DFT results

1. monoclinic Cd3Hg3Se5Te (space group C2/m, monoclinic): hybrid DFT (HSE06) computed band gap 0.00 eV
2. monoclinic NbWSe5 (space group P2_1/m, monoclinic), (100) in-plane biaxial strain of +2.4%: rev-vdW-DF2 computed band gap 0.00 eV
3. Cu2SnTe3 (space group Cmc21), +2% biaxial strain in the (001) plane: hybrid DFT (HSE06) (remark: doubtful) computed band gap 0.35 eV
4. tetragonal HfMgTi2As2 (space group I4mm, tetragonal): revTPSS computed band gap 0.00 eV